one-shot HSE06 on r2SCAN+rVV10 orbitals and geometries predicts that a substrate-free Hf₀.₅Zr₀.₅O₂ film 6 cation layers thick, cut parallel to the (101) plane of the tetragonal P42/nmc crystal (indexed on a 3.6 × 3.6 × 5.2 Å cell, Hf and Zr in alternate planes, with 2 H2O taken up on each face, doped with 1 Si for Hf per 45 Å² cell, dopants in the middle layers) (remark: not checked against measurements; sensitive to the arrangement of H; the k-mesh can miss a band edge) has an ionization potential, face with the higher vacuum level before doping of 7.64 eV, a vacuum level minus VBM at the face whose vacuum level was lower before doping of 7.42 eV, a χ, face with the higher vacuum level pre-doping of 1.98 eV, a χ, face with the lower vacuum level pre-doping of 1.76 eV and a computed energy band gap (counting any surface states) of 5.66 eV.